DFT results

formula	symmetry	system	method	remark	result
HfFe<sub>2</sub>Ni<sub>3</sub>	Imm2, orthorhombic	-	HSE06	-	net magnetic moment μ 1.25 μB/atom
ordered Sn<sub>0.25</sub>Ge<sub>0.25</sub>Si<sub>0.5</sub>O<sub>2</sub>	Pm, monoclinic	-	rigid-ion Morse (force field)	-	mean atomic volume 9.5 Å^3/atom
GaAl2P2Sb	Cm	neutral Ga interstitial, 54-atom cell, from the pure elements	AM05	doubtful: it includes the strain energy of another functional's geometry	E<sub>form</sub> 2.24 eV
Bi<sub>3</sub>Sb<sub>3</sub>O<sub>3</sub>AsS<sub>5</sub>	Cm, monoclinic	close pair	HSE06+D3(BJ)	doubtful: it includes the strain energy of another functional's geometry	defect pairing energy (negative when pairing is favourable) -0.329 eV
Nb<sub>6</sub>Cu<sub>7</sub>	R-3m, rhombohedral	-	PBEsol	-	c<sub>33</sub> 317.0 GPa; c<sub>44</sub> 75.69 GPa; ν<sub>H</sub> 0.319; polycrystalline P-wave velocity 5.641 km/s; transverse elastic wave velocity in the polycrystal 2.909 km/s; Debye temperature from elastic constants 401.4 K
ordered Sr<sub>0.5</sub>Ca<sub>0.5</sub>Bi<sub>3</sub>	P4/mmm, tetragonal	-	r2SCAN	-	electronic DOS in a window of about ±0.4 eV centered on the Fermi energy 0.517 states/eV per atom
Mg6ZnAl	C2/m	-	r2SCAN	-	electronic DOS in a window of about ±0.4 eV centered on the Fermi energy 0.344 states/eV per atom
AlBAs<sub>2</sub>	R3m, rhombohedral	(11-20)-oriented surface, 7.3 Å film	HISS	-	ionization energy 5.89 eV
Cu<sub>4</sub>CrSe<sub>4</sub>	I-42m, tetragonal	-	HSE06	-	largest atomic spin magnetic moment 3.026 μ_B
Y<sub>2</sub>CoSi<sub>2</sub>	C2/m, monoclinic	-	r2SCAN	-	enthalpy of formation -0.79 eV per atom
RbKMg<sub>2</sub>BiSb	Imm2, orthorhombic	-	PBEsol+D3(BJ)	doubtful: it includes the strain energy of another functional's geometry	enthalpy of formation -0.54 eV per atom
Ag<sub>8</sub>Zn<sub>2</sub>Ga	-	(001) surface slab, about 12 Å thick (on the ordered crystal's own axes)	LDA	-	calculated band gap 0.00 eV
AgAl	P3m1, trigonal	-	LAK	-	electronic DOS in a window of about ±0.4 eV centered on the Fermi energy 0.281 states/eV per atom
SrCuSb	P6<sub>3</sub>/mmc, hexagonal	-	r2SCAN	-	enthalpy of formation -0.84 eV per atom
Pd<sub>2</sub>NiSb<sub>6</sub>	P-31m, trigonal	-	MACE-MPA-0 (machine-learned potential)	-	mean atomic volume 24.0 Å^3/atom
SrCaPd<sub>6</sub>Ga	Cm, monoclinic	-	HISS	-	calculated band gap 0.00 eV